Simulation summary

When monoclinic CdHgZnTe3 (space group Cc, no. 9) is calculated with BLYP (remark: doubtful: it includes the strain energy of another functional's geometry), the relative energy taking the Cm atomic ordering with 71% unlike-species pairs as zero is -0.088 meV per atom.

When monoclinic InGaAlP3 (space group Cm, no. 8) (Cm ordered phase, 57% dissimilar pairs) is calculated with LDA (remark: doubtful: it includes the strain energy of another functional's geometry), the relative energy taking the Cm atomic ordering with 71% unlike-species pairs as zero is 8.572 meV per atom.